Within DFT-PBE, BaCd₃O₄ (space group Pm3̄m) is found to have an average volume per atom of 16.1 Å3/atom.
Within WC, the (001) surface of BiS2 (space group C2/m) (22.0 Å film) is found to have a VBM depth below vacuum of 4.90 eV.
Within DFT-PBEsol, a (010)-oriented PdNiGe₂ surface (space group P2₁/m) (7.0 Å thick layer) is found to have a γ_surf of 1.50 J m-2.
The (010) surface of Sb4SeTe5 (space group C2/m) (6.3 Å film) was studied in hybrid DFT (HSE06) (remark: doubtful: the step to a band edge, which was taken from another method's bands, may not hold here), where its conduction band minimum below the vacuum level equals 4.82 eV.